Computed values

Compound & Symmetry & Method & Result \\
\hline
Pt3Cu2Zn & P-3m1, #164 & DFT-r2SCAN & real part of the dielectric function at 633 nm -5.8; imaginary part of the dielectric function at 633 nm 25 \\
TlBiMnBr6 & P-31c, #163 & r2SCAN+U+rVV10 & 3d-projected electron count per Mn site in the occupied bands 5.2; mean energy of the filled manganese 3d states measured from the valence band edge -3.26 eV; 4p-projected electron count per Br site in the occupied bands 5.4; mean energy of the filled bromine 4p states measured from the valence band edge -1.94 eV \\
FeRh2Se4 & C2/m, #12 & DFT-r2SCAN & elastic tensor component C44 60.9 GPa; elastic tensor component C55 41.5 GPa; elastic tensor component C66 25.1 GPa; elastic tensor component C15 -18.2 GPa; elastic tensor component C25 9.6 GPa; elastic tensor component C35 -7.7 GPa \\
NdSmGeI2 & P3m1, #156 & r2SCAN+rVV10 shifted to the HSE06 gap & refractive index for 589 nm light polarised normal to the c axis 1.91; refractive index along the c axis at 589 nm 3.22 \\
HfRh2Zn & P4/mmm, #123 & DFT-r2SCAN & elastic tensor component C11 280 GPa; elastic tensor component C12 139 GPa; elastic tensor component C13 168 GPa; elastic tensor component C33 284 GPa; elastic tensor component C44 99.2 GPa; elastic tensor component C66 117 GPa \\
ZnVSiO5 & P-1 & r2SCAN+U & 300 K effective density of valence-band states N_V 3e+20 cm^-3; E(VB) − E(VB−1) in the spin channel of the valence-band maximum 0.02 eV; absolute VBM↑–VBM↓ separation 1.28 eV \\
Ag2MnPdCl6 & R3, #146 & DFT-HSE06 & computed E_g 2.1 eV \\
Y6SiP2Te3 & C2/m, #12 & r2SCAN+rVV10 & interband imaginary permittivity ε″ at 0.5 eV 1.9; interband imaginary permittivity ε″ at 0.75 eV 0.74; interband imaginary permittivity ε″ at 1 eV 0.99; interband imaginary permittivity ε″ at 1.25 eV 2.0; interband imaginary permittivity ε″ at 1.5 eV 5.7; interband imaginary permittivity ε″ at 2 eV 7.5 \\